DFT results

Ba2CuIn7 (P-4m2, No. 115) by DFT (r2SCAN) → CIELAB lightness L* 80, redness (a*) 2, CIELAB b* -3, chroma in the CIE L*a*b* colour space 4
Hf5Al11 (P4mm, No. 99) by DFT (r2SCAN) → CIELAB lightness L* 80, redness (a*) 2, CIELAB b* 0.00, chroma in the CIE L*a*b* colour space 2
Rh3Zn2Ge2 (R-3m) by DFT (r2SCAN) → CIELAB lightness L* 79, redness (a*) -2, CIELAB b* 12, chroma in the CIE L*a*b* colour space 12
Y2TaNi9 (P4/mmm, No. 123) by DFT (r2SCAN) → CIELAB lightness L* 82, redness (a*) 2, CIELAB b* 1, chroma in the CIE L*a*b* colour space 2
PdAl6 (Cmcm, No. 63) by DFT (r2SCAN) → CIELAB lightness L* 92, redness (a*) 0.00, CIELAB b* 2, chroma in the CIE L*a*b* colour space 2
Ba2SnBiSb (Pmmn, No. 59) by r2SCAN+rVV10 → CIELAB lightness L* 73, redness (a*) -1, CIELAB b* 0.00, chroma in the CIE L*a*b* colour space 1
HfTiN2 (P63/mmc) by DFT (r2SCAN) → CIELAB lightness L* 84, redness (a*) -1, CIELAB b* 10, chroma in the CIE L*a*b* colour space 10
CaPd3S4 (Pm-3n) by DFT (r2SCAN) → CIELAB lightness L* 71, redness (a*) 4, CIELAB b* 1, chroma in the CIE L*a*b* colour space 4